Computed values

ordered W<sub>0.5</sub>Mo<sub>0.5</sub>STe, free-standing 2D crystal, +1% biaxial strain in its plane; DFT (PBEsol) (remark: doubtful: the gap is so narrow that the bands may be crossed or inverted); theoretical min. direct gap: 0.180 eV